Computed values

At the r²SCAN+rVV10 with HSE06 band edges level, Fm-3m RbF(100) on Cmc21 SrBi2Ta2O9(100) shows a valence band offset (RbF relative to SrBi2Ta2O9) of -1.56 eV and a conduction band offset (RbF relative to SrBi2Ta2O9) of 2.44 eV.
At the r²SCAN+rVV10 with HSE06 band edges level, rhombohedral MoS2(0001)/AgInSe2(103) shows a valence band offset (MoS2 relative to AgInSe2) of 0.347 eV and a conduction band offset (MoS2 relative to AgInSe2) of 0.876 eV.
According to r²SCAN+rVV10 with HSE06 band edges, Cu2GeSe3(010)/AlGaAs2(100) [zincblende (110)] has a valence band offset (Cu2GeSe3 relative to AlGaAs2) of 0.448 eV and a conduction band offset (Cu2GeSe3 relative to AlGaAs2) of -0.819 eV.
According to r²SCAN+rVV10 with HSE06 band edges, SrSe(100)/CaTe(100), fit 2 has a valence band offset (SrSe relative to CaTe) of -0.706 eV and a conduction band offset (SrSe relative to CaTe) of 0.209 eV.
At the r²SCAN+rVV10 with HSE06 band edges level, La2TiO5(100)/ScPtSb(110), fit 2 shows a valence band offset (La2TiO5 relative to ScPtSb) of -4.00 eV and a conduction band offset (La2TiO5 relative to ScPtSb) of 0.319 eV.
According to r²SCAN+rVV10 with HSE06 band edges, LaAsTe(100)/MgTiO3(0001), fit 2 has a valence band offset (LaAsTe relative to MgTiO3) of 4.54 eV and a conduction band offset (LaAsTe relative to MgTiO3) of -0.269 eV.
According to r²SCAN+rVV10 with HSE06 band edges, Zn2SnO4(100) [spinel (110)]/AlSb(110) has a valence band offset (Zn2SnO4 relative to AlSb) of -2.26 eV and a conduction band offset (Zn2SnO4 relative to AlSb) of -0.998 eV.
According to r²SCAN+rVV10 with HSE06 band edges, RbF(100)/monoclinic Al2O3(100) has a valence band offset (RbF relative to Al2O3) of -2.26 eV and a conduction band offset (RbF relative to Al2O3) of -1.16 eV.
According to r²SCAN+rVV10 with HSE06 band edges, SrTe(100)/ZnO(10-10) has a valence band offset (SrTe relative to ZnO) of 1.52 eV and a conduction band offset (SrTe relative to ZnO) of 1.20 eV.
At the r²SCAN+rVV10 with HSE06 band edges level, AgYTe2(100)/monoclinic ZrO2(111) shows a valence band offset (AgYTe2 relative to ZrO2) of 3.37 eV and a conduction band offset (AgYTe2 relative to ZrO2) of -0.394 eV.
At the r²SCAN+rVV10 with HSE06 band edges level, CdO(100)/SnO2(110) shows a valence band offset (CdO relative to SnO2) of 0.258 eV and a conduction band offset (CdO relative to SnO2) of -1.72 eV.
At the r²SCAN+rVV10 with HSE06 band edges level, P-6m2 InSe(0001) on P63/mmc WS2(0001) shows a valence band offset (InSe relative to WS2) of -0.182 eV and a conduction band offset (InSe relative to WS2) of -0.585 eV.
According to r²SCAN+rVV10 with HSE06 band edges, AlGaAs2(112) [zincblende (110)]/Bi2SiO5(100) has a valence band offset (AlGaAs2 relative to Bi2SiO5) of 2.63 eV and a conduction band offset (AlGaAs2 relative to Bi2SiO5) of 0.638 eV.
According to r²SCAN+rVV10 with HSE06 band edges, rhombohedral MoS2(0001)/CaPtO3(010) has a valence band offset (MoS2 relative to CaPtO3) of -0.0685 eV and a conduction band offset (MoS2 relative to CaPtO3) of -1.77 eV.
According to r²SCAN+rVV10 with HSE06 band edges, rhombohedral InSe(0001)/GaAs(111)B has a valence band offset (InSe relative to GaAs) of -1.40 eV and a conduction band offset (InSe relative to GaAs) of -1.58 eV.
At the r²SCAN+rVV10 with HSE06 band edges level, CsH(100)/hexagonal MoTe2(0001) shows a valence band offset (CsH relative to MoTe2) of 0.518 eV and a conduction band offset (CsH relative to MoTe2) of 2.53 eV.